* niobium arsenide in I41md, self-supporting film (orientation (112), thickness 1.13 nm), 10 atomic layers, unlike faces with the top one Nb-terminated, 300 K, current along [1-10], by projection on atomic spheres: DFT (r2SCAN) (remark: magnetic here, unlike the bulk, perhaps spuriously; functionals differ widely on its moments; very sensitive to the Fermi level) relative contribution of atomic layer 7 from the top (niobium) to the ballistic conductance 13.4 %, relative contribution of atomic layer 8 from the top (arsenic) to the ballistic conductance 1.5 %, relative contribution of atomic layer 9 from the top (niobium) to the ballistic conductance 19.0 %, relative contribution of atomic layer 10 from the top (arsenic) to the ballistic conductance 1.6 %
* CoAl in Pm-3m, free-standing 1.2 nm thick (110) film, 6 atomic layers, 300 K, current along [001], by projection on atomic spheres: DFT (PBEsol) fraction of the ballistic conductance carried by layer 1 from the top (Al/Co) 27.2 %, fraction of the ballistic conductance carried by layer 2 from the top (Al/Co) 13.1 %, fraction of the ballistic conductance carried by layer 3 from the top (Al/Co) 9.7 %
* IrAl in Pm-3m, free-standing 1.06 nm thick (110) film, 5 atomic layers, with 7.9 H atoms/nm² adsorbed in an ordered layer on the top face, 300 K, current along [001], by projection on atomic spheres: DFT (r2SCAN) ballistic conductance projected onto the H adsorbate, normalized to the total 0.4 %, fraction of the ballistic conductance carried by layer 1 from the top (Al/Ir) 17.3 %, fraction of the ballistic conductance carried by layer 2 from the top (Al/Ir) 15.5 %, fraction of the ballistic conductance carried by layer 3 from the top (Al/Ir) 14.8 %, fraction of the ballistic conductance carried by layer 4 from the top (Al/Ir) 20.0 %, fraction of the ballistic conductance carried by layer 5 from the top (Al/Ir) 32.1 %
* titanium mononitride in Fm-3m, self-supporting film (orientation (111), thickness 1.83 nm), 15 atomic layers, both faces Ti-terminated, 300 K, current along [10-1], by projection on atomic spheres: DFT (r2SCAN) (remark: magnetic here, unlike the bulk, perhaps spuriously) relative contribution of atomic layer 7 from the top (titanium) to the ballistic conductance 12.0 %, relative contribution of atomic layer 8 from the top (nitrogen) to the ballistic conductance 1.7 %
* molybdenum in Im-3m, self-supporting film (orientation (100), thickness 1.1 nm), 7 atomic layers, with 10.1 F atoms/nm² adsorbed in an ordered layer on the top face, 300 K, current along [001], by projection on atomic spheres: DFT (r2SCAN) (remark: its moments are unsure; a lower magnetic state may have been missed) G_layer/G_total (ballistic, layer 6 from the top) 7.3 %, G_layer/G_total (ballistic, layer 7 from the top) 31.5 %
* nickel monoaluminide in Pm-3m, self-supporting film (orientation (110), thickness 1.21 nm), 6 atomic layers, with 8.6 H atoms/nm² adsorbed in an ordered layer on the top face, 300 K, current along [001], by projection on atomic spheres: DFT (r2SCAN) ballistic conductance projected onto the H adsorbate, normalized to the total 0.3 %, fraction of the ballistic conductance carried by layer 1 from the top (Al/Ni) 10.2 %, fraction of the ballistic conductance carried by layer 2 from the top (Al/Ni) 15.7 %, fraction of the ballistic conductance carried by layer 3 from the top (Al/Ni) 17.2 %, fraction of the ballistic conductance carried by layer 4 from the top (Al/Ni) 17.9 %, fraction of the ballistic conductance carried by layer 5 from the top (Al/Ni) 18.3 %
* nickel monosilicide in Pnma, self-supporting film (orientation (100), thickness 0.77 nm), 12 atomic layers, both faces Si-terminated and cut 0.87 Å above the next Ni layer, with 5.4 N atoms/nm² adsorbed in an ordered layer on the top face, 300 K, current along [010], by projection on atomic spheres: DFT (r2SCAN) (remark: partly reconstructed from the ideal cut) relative contribution of atomic layer 6 from the top (nickel) to the ballistic conductance 10.4 %, relative contribution of atomic layer 7 from the top (nickel) to the ballistic conductance 10.4 %, relative contribution of atomic layer 8 from the top (silicon) to the ballistic conductance 3.2 %, relative contribution of atomic layer 9 from the top (silicon) to the ballistic conductance 3.4 %, relative contribution of atomic layer 10 from the top (nickel) to the ballistic conductance 14.6 %, relative contribution of atomic layer 11 from the top (nickel) to the ballistic conductance 16.4 %
* IrSi in Pnma, free-standing 0.42 nm thick (101) film, 6 atomic layers, both faces Ir-terminated and cut 0.21 Å above the next Si layer, 300 K, current along [010], by projection on atomic spheres: DFT (r2SCAN) (remark: partly reconstructed from the ideal cut) relative contribution of atomic layer 1 from the top (iridium) to the ballistic conductance 44.9 %, relative contribution of atomic layer 2 from the top (silicon) to the ballistic conductance 2.7 %, relative contribution of atomic layer 3 from the top (silicon) to the ballistic conductance 2.4 %
* titanium monosilicide in Pnma, self-supporting film (orientation (010), thickness 0.73 nm), 4 atomic layers, 300 K, current along [001], by projection on atomic spheres: DFT (r2SCAN) fraction of the ballistic conductance carried by layer 1 from the top (Ti/Si) 34.4 %, fraction of the ballistic conductance carried by layer 2 from the top (Ti/Si) 15.6 %
* cobalt disilicide in Fm-3m, self-supporting film (orientation (111), thickness 1.84 nm), 18 atomic layers, both faces Si-terminated and cut 0.77 Å above the next Co layer, with 8.2 O atoms/nm² adsorbed in an ordered layer on the top face, 300 K, current along [10-1], by projection on atomic spheres: DFT (r2SCAN) relative contribution of atomic layer 6 from the top (silicon) to the ballistic conductance 1.5 %, relative contribution of atomic layer 7 from the top (silicon) to the ballistic conductance 1.6 %, relative contribution of atomic layer 8 from the top (cobalt) to the ballistic conductance 12.1 %, relative contribution of atomic layer 9 from the top (silicon) to the ballistic conductance 1.6 %, relative contribution of atomic layer 10 from the top (silicon) to the ballistic conductance 1.4 %, relative contribution of atomic layer 11 from the top (cobalt) to the ballistic conductance 12.2 %
* tantalum metal in Im-3m, self-supporting film (orientation (100), thickness 1.82 nm), 11 atomic layers, 300 K, current along [001], by projection on atomic spheres: DFT (r2SCAN) G_layer/G_total (ballistic, layer 1 from the top) 7.8 %, G_layer/G_total (ballistic, layer 2 from the top) 6.4 %, G_layer/G_total (ballistic, layer 3 from the top) 8.2 %, G_layer/G_total (ballistic, layer 4 from the top) 10.7 %, G_layer/G_total (ballistic, layer 5 from the top) 11.4 %, G_layer/G_total (ballistic, layer 6 from the top) 11.2 %
* Au in Fm-3m, free-standing 1.07 nm diameter [100] nanowire, 21 atoms per repeat, 300 K, current along the wire, by projection on atomic spheres: DFT (r2SCAN) relative contribution of under-coordinated atoms to the ballistic conductance 78.0 %
* Ir in Fm-3m, free-standing 3.11 nm thick (111) film, 14 atomic layers, 300 K, current along [10-1], by projection on atomic spheres: DFT (r2SCAN) G_layer/G_total (ballistic, layer 1 from the top) 8.8 %, G_layer/G_total (ballistic, layer 2 from the top) 7.5 %, G_layer/G_total (ballistic, layer 3 from the top) 6.5 %, G_layer/G_total (ballistic, layer 4 from the top) 6.5 %, G_layer/G_total (ballistic, layer 5 from the top) 6.9 %, G_layer/G_total (ballistic, layer 6 from the top) 7.1 %
* metallic rhodium in Fm-3m, self-supporting film (orientation (110), thickness 1.21 nm), 9 atomic layers, with 9.8 O atoms/nm² adsorbed in an ordered layer on the top face, 300 K, current along [1-10], by projection on atomic spheres: DFT (r2SCAN) (remark: magnetic here, unlike the bulk, perhaps spuriously; functionals differ widely on its moments; another spin state competes) G_layer/G_total (ballistic, layer 6 from the top) 11.0 %, G_layer/G_total (ballistic, layer 7 from the top) 10.0 %, G_layer/G_total (ballistic, layer 8 from the top) 10.3 %, G_layer/G_total (ballistic, layer 9 from the top) 10.8 %
* molybdenum disilicide in I4/mmm, self-supporting film (orientation (101), thickness 1.78 nm), 18 atomic layers, both faces Si-terminated and cut 0.99 Å above the next Mo layer, 300 K, current along [010], by projection on atomic spheres: DFT (r2SCAN) relative contribution of atomic layer 7 from the top (silicon) to the ballistic conductance 0.4 %, relative contribution of atomic layer 8 from the top (molybdenum) to the ballistic conductance 5.0 %, relative contribution of atomic layer 9 from the top (silicon) to the ballistic conductance 0.4 %
* rhodium aluminide in Pm-3m, self-supporting film (orientation (110), thickness 0.63 nm), 3 atomic layers, with 8 O atoms/nm² adsorbed in an ordered layer on the top face, 300 K, current along [001], by projection on atomic spheres: DFT (r2SCAN) ballistic conductance projected onto the O adsorbate, normalized to the total 6.6 %, fraction of the ballistic conductance carried by layer 1 from the top (Al/Rh) 35.5 %, fraction of the ballistic conductance carried by layer 2 from the top (Al/Rh) 30.4 %, fraction of the ballistic conductance carried by layer 3 from the top (Al/Rh) 27.4 %
* titanium disilicide in Fddd, self-supporting film (orientation (001), thickness 1.7 nm), with a the shortest axis and c the longest, 8 atomic layers, 300 K, current along [1-10], by projection on atomic spheres: DFT (r2SCAN) fraction of the ballistic conductance carried by layer 1 from the top (Ti/Si) 19.2 %, fraction of the ballistic conductance carried by layer 2 from the top (Ti/Si) 10.0 %, fraction of the ballistic conductance carried by layer 3 from the top (Ti/Si) 10.7 %, fraction of the ballistic conductance carried by layer 4 from the top (Ti/Si) 10.1 %
* Al3Sc in Pm-3m, free-standing 0.61 nm thick (100) film, 3 atomic layers, both faces Al-terminated, with 6 F atoms/nm² adsorbed in an ordered layer on the top face, 300 K, current along [010], by projection on atomic spheres: DFT (r2SCAN) ballistic conductance projected onto the F adsorbate, normalized to the total 4.3 %, relative contribution of atomic layer 1 from the top (aluminum) to the ballistic conductance 17.3 %, fraction of the ballistic conductance carried by layer 2 from the top (Al/Sc) 51.7 %, relative contribution of atomic layer 3 from the top (aluminum) to the ballistic conductance 26.7 %
* ZrN in Fm-3m, free-standing 0.4 nm thick (111) film, 3 atomic layers, both faces Zr-terminated, 300 K, current along [10-1], by projection on atomic spheres: DFT (r2SCAN) (remark: magnetic here, unlike the bulk, perhaps spuriously) relative contribution of atomic layer 1 from the top (zirconium) to the ballistic conductance 47.0 %, relative contribution of atomic layer 2 from the top (nitrogen) to the ballistic conductance 6.0 %
* Nb in Im-3m, free-standing 0.48 nm thick (111) film, 5 atomic layers, 300 K, current along [10-1], by projection on atomic spheres: DFT (r2SCAN) G_layer/G_total (ballistic, layer 1 from the top) 22.5 %, G_layer/G_total (ballistic, layer 2 from the top) 19.3 %, G_layer/G_total (ballistic, layer 3 from the top) 16.5 %
* CuAl2 in I4/mcm, free-standing 1.91 nm diameter [001] nanowire, 96 atoms per repeat, as Al64Cu32, 300 K, current along the wire, by projection on atomic spheres: DFT (r2SCAN) (remark: the k-mesh may miscount a channel) relative contribution of under-coordinated atoms to the ballistic conductance 32.0 %
* ruthenium aluminide in Pm-3m, self-supporting film (orientation (100), thickness 1.04 nm), 7 atomic layers, both faces Al-terminated, with 5.6 F atoms/nm² adsorbed in an ordered layer on the top face, 300 K, current along [010], by projection on atomic spheres: DFT (r2SCAN) ballistic conductance projected onto the F adsorbate, normalized to the total 0.7 %, relative contribution of atomic layer 1 from the top (aluminum) to the ballistic conductance 1.6 %, relative contribution of atomic layer 2 from the top (ruthenium) to the ballistic conductance 37.0 %, relative contribution of atomic layer 3 from the top (aluminum) to the ballistic conductance 1.3 %, relative contribution of atomic layer 4 from the top (ruthenium) to the ballistic conductance 38.5 %, relative contribution of atomic layer 5 from the top (aluminum) to the ballistic conductance 0.9 %
* tungsten carbide in P-6m2, self-supporting film (orientation (10-10), thickness 0.76 nm), 6 atomic layers, unlike faces with the top one C-terminated, 300 K, current along [0001], by projection on atomic spheres: DFT (r2SCAN) (remark: a lower magnetic state may have been missed; magnetic here, unlike the bulk, perhaps spuriously; functionals differ widely on its moments) relative contribution of atomic layer 1 from the top (carbon) to the ballistic conductance 9.7 %, relative contribution of atomic layer 2 from the top (tungsten) to the ballistic conductance 12.3 %, relative contribution of atomic layer 3 from the top (carbon) to the ballistic conductance 3.4 %, relative contribution of atomic layer 4 from the top (tungsten) to the ballistic conductance 14.9 %, relative contribution of atomic layer 5 from the top (carbon) to the ballistic conductance 3.9 %, relative contribution of atomic layer 6 from the top (tungsten) to the ballistic conductance 55.9 %
* Cu in Fm-3m, free-standing 4.95 nm thick (111) film, 24 atomic layers, 300 K, current along [10-1], by projection on atomic spheres: DFT (r2SCAN) G_layer/G_total (ballistic, layer 7 from the top) 4.2 %, G_layer/G_total (ballistic, layer 8 from the top) 4.2 %, G_layer/G_total (ballistic, layer 9 from the top) 4.2 %, G_layer/G_total (ballistic, layer 10 from the top) 4.2 %, G_layer/G_total (ballistic, layer 11 from the top) 4.2 %, G_layer/G_total (ballistic, layer 12 from the top) 4.2 %